crystal, symmetry, system, functional, remark, spin density integrated over the atom's Voronoi cell [electrons]
monoclinic HfO2, "P21/c, monoclinic", "nitrogen-for-oxygen substitution paired with a tin-for-hafnium substitution, charge 0, spin 1/2, on the O site with 3 Hf at a mean 2.08 Å, about C1 symmetry, nucleus: Hf with 6 O at 2.04 to 2.25 Å and 1 N at 2.19 Å, 2.19 Å from the atom with the most spin", DD-PBE0 on HSE06 geometries, this charge is never the stable one, -0.008